Relaxed structures from a DFT study of Ni(CH2CHCH2)Cp adsorbed on Ni-terminated δ-Ni2Si(100) (axes b < a < c) precovered with 1.9 CH2CHCH2 per nm²

They can include metastable forms and reference structures, such as a clean host or a free molecule. Learned potentials proposed many of the starting structures, and made any amorphous part.

A slab (C14H20Ni49Si24), relaxed in rev-vdW-DF2 with the first 32 atoms held:
107
Lattice="10.2355 0 0 -0.551 10.2207 0 0 0 22.5" pbc="T T F"
Ni 0.311 1.679 6
Ni 7.85 4.234 6
Ni 5.154 6.789 6
Ni 2.457 9.344 6
Ni 4.737 0.949 6.646
Ni 2.041 3.504 6.646
Ni 9.58 6.059 6.646
Ni 6.883 8.614 6.646
Si 9.008 0.055 6.872
Si 6.311 2.61 6.872
Si 3.615 5.165 6.872
Si 0.918 7.72 6.872
Si 2.542 1.332 7.232
Si -0.155 3.887 7.232
Si 7.384 6.443 7.232
Si 4.687 8.998 7.232
Ni 8.507 2.226 7.459
Ni 5.81 4.782 7.459
Ni 3.114 7.337 7.459
Ni 0.417 9.892 7.459
Ni 6.777 0.401 8.104
Ni 4.081 2.956 8.104
Ni 1.384 5.511 8.104
Ni 8.923 8.067 8.104
Ni 0.762 2.154 8.508
Ni 8.3 4.709 8.508
Ni 5.604 7.264 8.508
Ni 2.907 9.819 8.508
Ni 9.268 0.329 9.154
Ni 6.571 2.884 9.154
Ni 3.874 5.439 9.154
Ni 1.178 7.994 9.154
Si 4.992 1.217 9.308
Si 2.276 3.79 9.336
Si 7.141 8.885 9.29
Si 9.842 6.332 9.364
Si 6.078 5.037 9.701
Si 0.674 10.156 9.71
Si 8.75 2.483 9.758
Si 3.342 7.576 9.795
Ni 2.799 1.617 9.893
Ni 7.649 6.719 9.909
Ni 4.907 9.23 9.9
Ni 0.055 4.144 10.001
Ni 7.149 0.811 10.522
Ni 4.545 3.461 10.595
Ni 1.772 5.977 10.589
Ni 9.457 8.549 10.683
Ni 5.227 6.669 11.04
Ni 2.453 9.425 11.027
Ni 0.407 1.623 11.089
Ni 7.808 4.336 11.083
Ni 4.734 0.944 11.548
Ni 6.82 8.589 11.489
Ni 1.959 3.537 11.58
Ni 9.549 6.094 11.632
Si 9.024 0.027 11.964
Si 3.572 5.107 12.022
Ni 8.481 2.212 12.062
Si 6.262 2.59 12.05
Si 2.529 1.381 12.185
Si 7.374 6.436 12.229
Ni 3.161 7.346 12.188
Si 0.881 7.703 12.174
Si 4.681 9.048 12.238
Si 10.009 3.898 12.402
Ni 5.773 4.745 12.685
Ni 0.525 9.892 12.67
Ni 6.86 0.42 12.928
Ni 3.995 2.902 12.967
Ni 1.445 5.591 12.986
Ni 8.721 8.228 13.08
Ni 5.554 7.328 13.519
C 1.885 0.684 14.406
C 3.059 1.619 14.354
C 9.915 3.912 14.375
H 2.47 9.077 14.365
C 1.468 9.504 14.478
C 5.582 4.091 14.601
H 8.975 4.423 14.641
H 3.569 5.884 14.606
C 7.911 0.352 14.721
H 0.948 1.146 14.736
H 3.972 1.116 14.694
H 9.906 2.891 14.783
H 6.463 3.491 14.848
C 0.894 4.687 14.774
C 8.412 9.534 14.789
H 4.645 3.591 14.888
C 5.636 5.483 14.947
C 0.914 6.071 14.934
H -0.025 6.628 14.917
C 6.104 9.929 14.863
H 8.113 1.397 14.962
H 2.829 2.5 14.97
C 4.497 6.344 14.957
C 7.789 8.278 14.978
C 6.326 8.472 15.021
H 1.769 4.115 15.095
H 0.789 8.902 15.08
H 9.407 9.775 15.144
H 5.748 0.188 15.239
H 6.571 5.838 15.393
H 1.754 6.559 15.43
H 8.265 7.421 15.46
H 4.35 7.044 15.782
H 5.854 8.043 15.912

A slab (C14H20Ni49Si24), relaxed in rev-vdW-DF2 with the first 32 atoms held:
107
Lattice="10.2355 0 0 -0.551 10.2207 0 0 0 22.5" pbc="T T F"
Ni 0.311 1.679 6
Ni 7.85 4.234 6
Ni 5.154 6.789 6
Ni 2.457 9.344 6
Ni 4.737 0.949 6.646
Ni 2.041 3.504 6.646
Ni 9.58 6.059 6.646
Ni 6.883 8.614 6.646
Si 9.008 0.055 6.872
Si 6.311 2.61 6.872
Si 3.615 5.165 6.872
Si 0.918 7.72 6.872
Si 2.542 1.332 7.232
Si -0.155 3.887 7.232
Si 7.384 6.443 7.232
Si 4.687 8.998 7.232
Ni 8.507 2.226 7.459
Ni 5.81 4.782 7.459
Ni 3.114 7.337 7.459
Ni 0.417 9.892 7.459
Ni 6.777 0.401 8.104
Ni 4.081 2.956 8.104
Ni 1.384 5.511 8.104
Ni 8.923 8.067 8.104
Ni 0.762 2.154 8.508
Ni 8.3 4.709 8.508
Ni 5.604 7.264 8.508
Ni 2.907 9.819 8.508
Ni 9.268 0.329 9.154
Ni 6.571 2.884 9.154
Ni 3.874 5.439 9.154
Ni 1.178 7.994 9.154
Si 4.978 1.219 9.309
Si 2.278 3.774 9.338
Si 7.135 8.884 9.273
Si 9.843 6.324 9.351
Si 8.765 2.484 9.743
Si 6.078 5.048 9.693
Si 0.671 10.155 9.726
Si 3.348 7.583 9.8
Ni 2.788 1.603 9.949
Ni 7.648 6.719 9.906
Ni 4.898 9.238 9.903
Ni 0.069 4.136 10.014
Ni 7.15 0.811 10.499
Ni 4.52 3.463 10.529
Ni 1.803 5.95 10.582
Ni 9.432 8.534 10.648
Ni 0.447 1.621 11.12
Ni 7.808 4.346 11.076
Ni 5.233 6.663 11.067
Ni 2.436 9.44 11.08
Ni 6.812 8.61 11.468
Ni 4.716 0.964 11.557
Ni 2.025 3.517 11.6
Ni 9.569 6.082 11.61
Si 6.288 2.636 11.944
Si 9.002 0.032 11.953
Ni 8.5 2.225 12.03
Si 3.598 5.128 12.071
Si 0.915 7.68 12.072
Si 7.396 6.437 12.215
Ni 3.182 7.35 12.204
Si 4.684 9.062 12.249
Si 2.551 1.384 12.365
Si -0.168 3.867 12.399
Ni 0.398 9.797 12.619
Ni 5.854 4.84 12.781
Ni 6.841 0.469 12.884
Ni 4.197 3.051 12.882
Ni 1.431 5.608 12.984
Ni 8.635 8.198 13.056
Ni 5.684 7.368 13.561
C 2.474 1.316 14.374
C 9.857 3.915 14.357
H 2.15 8.843 14.432
C 1.387 0.319 14.541
C 5.301 3.618 14.527
C 1.108 9.17 14.506
H 8.791 3.849 14.622
C 7.858 0.217 14.684
H 6.001 2.807 14.746
C 0.227 5.238 14.684
C 6.457 0.04 14.85
H 3.436 0.96 14.769
H 2.224 2.296 14.797
H 0.172 3.072 14.802
C 5.808 4.928 14.842
H 3.916 5.918 14.831
H 9.767 6.082 14.75
C 7.971 9.114 14.798
H 0.408 0.675 14.873
H 8.39 1.156 14.85
H 4.266 3.427 14.898
H 0.429 8.442 14.947
C 1.56 5.429 15.033
C 4.978 6.084 15.02
C 6.92 8.175 15.144
C 5.655 8.839 15.116
H 5.754 0.811 15.168
H 6.839 4.987 15.212
H 2.189 4.568 15.274
H 8.906 9.059 15.367
H 1.88 6.386 15.453
H 4.76 8.524 15.647
H 7.145 7.244 15.662
H 5.167 6.652 15.937

A slab (C14H20Ni49Si24), relaxed in rev-vdW-DF2 with the first 32 atoms held:
107
Lattice="10.2355 0 0 -0.551 10.2207 0 0 0 22.5" pbc="T T F"
Ni 0.311 1.679 6
Ni 7.85 4.234 6
Ni 5.154 6.789 6
Ni 2.457 9.344 6
Ni 4.737 0.949 6.646
Ni 2.041 3.504 6.646
Ni 9.58 6.059 6.646
Ni 6.883 8.614 6.646
Si 9.008 0.055 6.872
Si 6.311 2.61 6.872
Si 3.615 5.165 6.872
Si 0.918 7.72 6.872
Si 2.542 1.332 7.232
Si -0.155 3.887 7.232
Si 7.384 6.443 7.232
Si 4.687 8.998 7.232
Ni 8.507 2.226 7.459
Ni 5.81 4.782 7.459
Ni 3.114 7.337 7.459
Ni 0.417 9.892 7.459
Ni 6.777 0.401 8.104
Ni 4.081 2.956 8.104
Ni 1.384 5.511 8.104
Ni 8.923 8.067 8.104
Ni 0.762 2.154 8.508
Ni 8.3 4.709 8.508
Ni 5.604 7.264 8.508
Ni 2.907 9.819 8.508
Ni 9.268 0.329 9.154
Ni 6.571 2.884 9.154
Ni 3.874 5.439 9.154
Ni 1.178 7.994 9.154
Si 4.983 1.219 9.317
Si 9.818 6.327 9.327
Si 7.122 8.856 9.26
Si 2.314 3.766 9.369
Si 8.768 2.488 9.746
Si 3.348 7.592 9.733
Si 6.036 5.037 9.797
Si 0.69 10.161 9.754
Ni 0.114 4.168 9.902
Ni 4.919 9.248 9.924
Ni 2.81 1.59 9.993
Ni 7.591 6.653 9.997
Ni 7.168 0.896 10.526
Ni 9.323 8.481 10.493
Ni 4.528 3.425 10.603
Ni 1.853 5.966 10.635
Ni 0.371 1.794 11.02
Ni 7.962 4.216 11.009
Ni 5.046 6.875 11.12
Ni 2.544 9.355 11.071
Ni 6.846 8.599 11.471
Ni 4.774 0.94 11.573
Ni 2.075 3.472 11.624
Ni 9.56 6.102 11.593
Si 8.971 0.082 11.719
Si 0.863 7.732 11.916
Si 6.308 2.557 12.083
Si 3.585 5.165 12.139
Ni 0.379 9.912 12.103
Si -0.136 3.916 12.211
Ni 5.881 4.809 12.207
Si 4.692 9.012 12.308
Si 2.613 1.242 12.398
Ni 8.537 2.209 12.4
Si 7.456 6.516 12.405
Ni 2.987 7.375 12.61
Ni 6.875 0.377 12.96
Ni 4.167 3.062 12.987
Ni 1.355 5.48 13.04
Ni 8.847 8.357 12.968
Ni 6.313 8.171 13.867
H 6.325 4.516 14.013
C 7.062 5.368 14.038
C 8.586 0.877 14.215
H 8.046 4.917 14.231
C 9.087 10.029 14.274
H 0.451 0.094 14.362
C 2.889 1.039 14.362
H 8.895 1.938 14.362
H 3.729 0.337 14.473
C 2.138 7.535 14.492
H 1.801 8.576 14.543
H 4.565 6.316 14.56
C 3.228 2.436 14.727
H 0.053 6.898 14.747
C 1.089 6.559 14.764
C 7.43 0.358 14.92
H 2.018 0.671 14.925
H 2.364 3.085 14.86
C 4.493 2.94 15.016
C 6.643 6.399 15.01
C 8.531 8.907 14.973
C 1.338 5.22 15.084
C 5.334 6.833 15.136
H 3.053 7.375 15.067
H 5.335 2.267 15.179
H 6.676 0.978 15.406
H 4.59 3.941 15.445
H 2.348 4.932 15.385
C 7.162 9.235 15.366
H 0.527 4.587 15.452
H 9.126 8.183 15.532
H 7.388 6.69 15.755
H 5.007 7.396 16.012
H 6.715 8.841 16.282

A slab (C14H20Ni49Si24), relaxed in rev-vdW-DF2 with the first 32 atoms held:
107
Lattice="10.2355 0 0 -0.551 10.2207 0 0 0 22.5" pbc="T T F"
Ni 0.311 1.679 6
Ni 7.85 4.234 6
Ni 5.154 6.789 6
Ni 2.457 9.344 6
Ni 4.737 0.949 6.646
Ni 2.041 3.504 6.646
Ni 9.58 6.059 6.646
Ni 6.883 8.614 6.646
Si 9.008 0.055 6.872
Si 6.311 2.61 6.872
Si 3.615 5.165 6.872
Si 0.918 7.72 6.872
Si 2.542 1.332 7.232
Si -0.155 3.887 7.232
Si 7.384 6.443 7.232
Si 4.687 8.998 7.232
Ni 8.507 2.226 7.459
Ni 5.81 4.782 7.459
Ni 3.114 7.337 7.459
Ni 0.417 9.892 7.459
Ni 6.777 0.401 8.104
Ni 4.081 2.956 8.104
Ni 1.384 5.511 8.104
Ni 8.923 8.067 8.104
Ni 0.762 2.154 8.508
Ni 8.3 4.709 8.508
Ni 5.604 7.264 8.508
Ni 2.907 9.819 8.508
Ni 9.268 0.329 9.154
Ni 6.571 2.884 9.154
Ni 3.874 5.439 9.154
Ni 1.178 7.994 9.154
Si 7.119 8.881 9.243
Si 4.986 1.223 9.341
Si 9.838 6.324 9.309
Si 2.313 3.767 9.35
Si 3.358 7.58 9.743
Si 8.751 2.494 9.769
Si 6.034 5.04 9.783
Si 0.681 10.149 9.754
Ni 0.11 4.161 9.902
Ni 7.605 6.68 9.873
Ni 4.901 9.243 9.921
Ni 2.808 1.592 9.975
Ni 7.141 0.883 10.531
Ni 9.302 8.452 10.499
Ni 1.879 5.959 10.648
Ni 4.559 3.447 10.652
Ni 0.384 1.758 11.022
Ni 7.877 4.29 11.032
Ni 2.522 9.317 11.082
Ni 5.039 6.745 11.186
Ni 6.802 8.594 11.431
Ni 4.734 0.919 11.604
Ni 2.068 3.473 11.594
Ni 9.569 6.059 11.558
Si 8.946 0.037 11.766
Si 0.866 7.686 11.949
Si 6.265 2.542 12.136
Ni 0.341 9.848 12.085
Ni 8.503 2.218 12.217
Si -0.138 3.869 12.208
Si 3.584 5.095 12.201
Si 7.409 6.471 12.16
Si 2.523 1.259 12.348
Si 4.636 8.969 12.268
Ni 5.895 4.761 12.531
Ni 2.997 7.315 12.673
Ni 8.789 8.227 12.942
Ni 6.887 0.33 12.961
Ni 4.111 2.949 13.038
Ni 1.314 5.461 13.038
Ni 6.064 7.63 13.688
C 2.448 1.018 14.299
H 7.718 4.42 14.35
C 6.641 4.634 14.405
C 8.42 0.585 14.456
H 1.185 8.114 14.517
C 8.92 9.753 14.459
H 8.671 1.645 14.57
C 2.032 7.421 14.551
H -0.266 10.005 14.598
H 1.956 10.176 14.573
H 1.52 1.469 14.683
C 3.652 1.787 14.731
H 4.26 5.951 14.712
H 9.763 6.035 14.774
H 4.563 1.221 14.934
H 6.131 3.785 14.878
C 0.442 5.453 14.894
C 8.327 8.549 14.932
C 6.664 10.215 14.943
C 3.572 3.137 15.038
C 1.704 6.074 14.966
H 2.918 7.863 15.022
H 2.58 3.587 15.087
C 6.355 5.917 15.06
C 5.092 6.493 15.156
C 6.903 8.797 15.191
H 6.407 0.543 15.431
H 0.318 4.47 15.355
H 2.517 5.496 15.409
H 8.879 7.75 15.434
H 4.368 3.648 15.58
H 7.169 6.344 15.658
H 4.843 7.199 15.95
H 6.435 8.347 16.068

A slab (C14H20Ni49Si24), relaxed in rev-vdW-DF2 with the first 32 atoms held:
107
Lattice="10.2355 0 0 -0.551 10.2207 0 0 0 30" pbc="T T F"
Ni 0.311 1.679 6
Ni 7.85 4.234 6
Ni 5.154 6.789 6
Ni 2.457 9.344 6
Ni 4.737 0.949 6.646
Ni 2.041 3.504 6.646
Ni 9.58 6.059 6.646
Ni 6.883 8.614 6.646
Si 9.008 0.055 6.872
Si 6.311 2.61 6.872
Si 3.615 5.165 6.872
Si 0.918 7.72 6.872
Si 2.542 1.332 7.232
Si -0.155 3.887 7.232
Si 7.384 6.443 7.232
Si 4.687 8.998 7.232
Ni 8.507 2.226 7.459
Ni 5.81 4.782 7.459
Ni 3.114 7.337 7.459
Ni 0.417 9.892 7.459
Ni 6.777 0.401 8.104
Ni 4.081 2.956 8.104
Ni 1.384 5.511 8.104
Ni 8.923 8.067 8.104
Ni 0.762 2.154 8.508
Ni 8.3 4.709 8.508
Ni 5.604 7.264 8.508
Ni 2.907 9.819 8.508
Ni 9.268 0.329 9.154
Ni 6.571 2.884 9.154
Ni 3.874 5.439 9.154
Ni 1.178 7.994 9.154
Si 4.995 1.221 9.35
Si 2.292 3.773 9.261
Si 7.137 8.878 9.254
Si 9.834 6.329 9.36
Si 8.724 2.464 9.791
Si 6.036 5.011 9.79
Si 3.334 7.575 9.79
Si 0.645 10.124 9.793
Ni 2.775 1.577 9.897
Ni 0.079 4.136 9.91
Ni 7.615 6.688 9.918
Ni 4.92 9.243 9.898
Ni 7.151 0.85 10.585
Ni 4.508 3.357 10.591
Ni 1.76 5.974 10.562
Ni 9.359 8.468 10.551
Ni 7.922 4.304 11.02
Ni 2.525 9.413 11.022
Ni 0.344 1.72 11.069
Ni 5.196 6.828 11.07
Ni 6.881 8.615 11.449
Ni 2.033 3.495 11.452
Ni 4.723 0.933 11.598
Ni 9.57 6.058 11.615
Si 9.008 0.046 11.993
Si 3.609 5.155 11.998
Si 2.531 1.346 12.216
Ni 8.452 2.24 12.23
Si -0.159 3.874 12.227
Ni 5.837 4.734 12.223
Si 7.374 6.459 12.245
Ni 3.063 7.344 12.222
Si 4.699 8.983 12.214
Ni 0.44 9.84 12.222
Si 6.197 2.494 12.346
Si 0.816 7.604 12.374
Ni 6.866 0.285 13
Ni 3.97 3.011 13.008
Ni 1.453 5.344 12.966
Ni 8.803 8.154 12.968
C 1.896 4.507 14.747
C 3.29 4.085 14.843
C 8.285 8.786 14.81
H 4.031 4.887 14.939
H 6.129 8.569 14.898
C 6.931 9.315 14.857
C 7.117 0.441 15.015
C 3.74 2.768 15.022
H 1.184 3.707 14.984
H 9.061 9.505 15.103
H 7.882 1.187 15.243
H 3.02 1.977 15.247
H 1.686 5.426 15.32
H 8.387 7.823 15.332
H 6.103 0.671 15.356
H 4.758 2.61 15.388
H 9.585 0.896 16.943
C 0.268 1.326 17.337
H 1.141 9.802 17.298
C 1.501 0.627 17.522
H 9.939 3.489 17.639
C 0.458 2.708 17.699
C 2.408 1.55 18.117
C 1.771 2.845 18.189
H 3.431 1.334 18.42
H 2.23 3.755 18.568
Ni 0.759 1.352 19.349
H 8.429 0.986 20.071
C 9.425 0.628 20.337
H 8.992 9.761 20.349
C 0.043 1.445 21.129
C 1.398 1.019 21.205
H 1.082 10.173 21.265
H 9.967 2.434 21.475
H 2.15 1.687 21.63

A slab (C14H20Ni49Si24), relaxed in rev-vdW-DF2 with the first 32 atoms held:
107
Lattice="10.2355 0 0 -0.551 10.2207 0 0 0 30" pbc="T T F"
Ni 0.311 1.679 6
Ni 7.85 4.234 6
Ni 5.154 6.789 6
Ni 2.457 9.344 6
Ni 4.737 0.949 6.646
Ni 2.041 3.504 6.646
Ni 9.58 6.059 6.646
Ni 6.883 8.614 6.646
Si 9.008 0.055 6.872
Si 6.311 2.61 6.872
Si 3.615 5.165 6.872
Si 0.918 7.72 6.872
Si 2.542 1.332 7.232
Si -0.155 3.887 7.232
Si 7.384 6.443 7.232
Si 4.687 8.998 7.232
Ni 8.507 2.226 7.459
Ni 5.81 4.782 7.459
Ni 3.114 7.337 7.459
Ni 0.417 9.892 7.459
Ni 6.777 0.401 8.104
Ni 4.081 2.956 8.104
Ni 1.384 5.511 8.104
Ni 8.923 8.067 8.104
Ni 0.762 2.154 8.508
Ni 8.3 4.709 8.508
Ni 5.604 7.264 8.508
Ni 2.907 9.819 8.508
Ni 9.268 0.329 9.154
Ni 6.571 2.884 9.154
Ni 3.874 5.439 9.154
Ni 1.178 7.994 9.154
Si 7.13 8.884 9.249
Si 2.305 3.771 9.324
Si 9.837 6.329 9.327
Si 4.994 1.223 9.359
Si 3.351 7.582 9.741
Si 8.733 2.473 9.785
Si 6.043 5.023 9.794
Si 0.657 10.137 9.786
Ni 2.778 1.576 9.941
Ni 0.099 4.15 9.914
Ni 7.615 6.691 9.904
Ni 4.913 9.245 9.909
Ni 4.517 3.372 10.523
Ni 9.331 8.497 10.529
Ni 7.155 0.861 10.586
Ni 1.838 6.007 10.633
Ni 7.929 4.298 11.029
Ni 0.358 1.747 11.051
Ni 5.099 6.799 11.101
Ni 2.496 9.29 11.069
Ni 6.848 8.583 11.438
Ni 4.714 0.885 11.602
Ni 2.026 3.524 11.551
Ni 9.551 6.078 11.565
Si 8.973 0.04 11.977
Si 3.599 5.119 12.105
Si 0.826 7.688 12.111
Ni 8.481 2.242 12.233
Si -0.158 3.908 12.242
Ni 5.829 4.699 12.221
Si 7.345 6.436 12.225
Si 4.678 8.946 12.22
Ni 0.399 9.887 12.217
Si 2.526 1.329 12.269
Si 6.233 2.454 12.34
Ni 3.054 7.304 12.582
Ni 4.041 2.94 12.86
Ni 8.788 8.142 12.927
Ni 6.866 0.252 13
Ni 1.349 5.48 13.022
C 2.936 7.009 14.595
H 3.818 6.406 14.848
C 8.251 8.687 14.783
C 6.908 9.255 14.829
C 1.654 6.391 14.88
H 3.018 8.052 14.928
H 6.085 8.53 14.856
C 7.137 0.386 15.022
C 1.421 5.011 15.014
H 2.26 4.32 15.136
H 0.813 7.073 15.055
H 9.033 9.379 15.13
H 7.93 1.097 15.267
H 8.312 7.709 15.286
H 6.131 0.651 15.358
H 0.46 4.667 15.4
H 6.055 8.154 17.603
H 4.238 10.158 17.631
C 4.982 8.029 17.73
C 4.008 9.101 17.736
H 4.727 5.81 17.922
C 4.29 6.805 17.894
C 2.722 8.534 17.888
H 1.779 9.073 17.937
C 2.895 7.125 18.06
H 2.099 6.402 18.222
Ni 4.012 8.03 19.563
H 5.349 10 20.817
C 5.1 8.946 20.956
H 5.948 8.291 21.178
C 3.486 7.198 21.293
H 2.455 6.864 21.419
C 3.793 8.584 21.385
H 4.252 6.453 21.531
H 3.019 9.334 21.57

A slab (C6H10Ni48Si24), relaxed in rev-vdW-DF2 with the first 32 atoms held:
88
Lattice="10.2355 0 0 -0.551 10.2207 0 0 0 22.5" pbc="T T F"
Ni 0.311 1.679 6
Ni 7.85 4.234 6
Ni 5.154 6.789 6
Ni 2.457 9.344 6
Ni 4.737 0.949 6.646
Ni 2.041 3.504 6.646
Ni 9.58 6.059 6.646
Ni 6.883 8.614 6.646
Si 9.008 0.055 6.872
Si 6.311 2.61 6.872
Si 3.615 5.165 6.872
Si 0.918 7.72 6.872
Si 2.542 1.332 7.232
Si -0.155 3.887 7.232
Si 7.384 6.443 7.232
Si 4.687 8.998 7.232
Ni 8.507 2.226 7.459
Ni 5.81 4.782 7.459
Ni 3.114 7.337 7.459
Ni 0.417 9.892 7.459
Ni 6.777 0.401 8.104
Ni 4.081 2.956 8.104
Ni 1.384 5.511 8.104
Ni 8.923 8.067 8.104
Ni 0.762 2.154 8.508
Ni 8.3 4.709 8.508
Ni 5.604 7.264 8.508
Ni 2.907 9.819 8.508
Ni 9.268 0.329 9.154
Ni 6.571 2.884 9.154
Ni 3.874 5.439 9.154
Ni 1.178 7.994 9.154
Si 4.996 1.216 9.324
Si 2.305 3.769 9.346
Si 9.828 6.335 9.316
Si 7.135 8.886 9.352
Si 3.344 7.593 9.745
Si 8.753 2.47 9.786
Si 6.034 5.025 9.796
Si 0.646 10.146 9.765
Ni 0.1 4.158 9.909
Ni 7.6 6.679 9.936
Ni 4.923 9.245 9.924
Ni 2.785 1.579 9.951
Ni 7.201 0.844 10.528
Ni 9.287 8.502 10.494
Ni 4.517 3.378 10.585
Ni 1.87 5.971 10.627
Ni 0.399 1.774 11.032
Ni 7.92 4.268 11.045
Ni 5.09 6.84 11.066
Ni 2.494 9.349 11.055
Ni 9.587 6.023 11.54
Ni 4.69 0.948 11.553
Ni 2.077 3.487 11.595
Ni 6.839 8.573 11.59
Si 0.868 7.687 12.01
Si 3.593 5.118 12.132
Ni 0.323 9.865 12.1
Ni 8.528 2.191 12.225
Si 6.3 2.553 12.155
Si -0.111 3.874 12.249
Ni 5.835 4.789 12.207
Si 4.64 9.007 12.241
Si 2.498 1.293 12.344
Si 7.396 6.43 12.27
Si 8.347 10.188 12.319
Ni 3.068 7.332 12.539
Ni 8.925 8.019 12.85
Ni 6.72 0.384 12.874
Ni 4.188 2.974 12.995
Ni 1.348 5.516 13.015
C 2.441 1.197 14.313
C 2.725 7.509 14.532
H 1.617 1.851 14.637
H 2.271 0.171 14.668
H 4.6 1.003 14.722
C 3.786 1.732 14.67
H 2.002 8.319 14.683
C 2.255 6.177 14.842
H 3.725 7.742 14.918
C 0.919 5.754 14.989
C 4.022 3.047 15.051
H 3.046 5.46 15.067
H 0.117 6.492 15.078
H 3.167 3.674 15.302
H 4.988 3.34 15.466
H 0.72 4.787 15.456
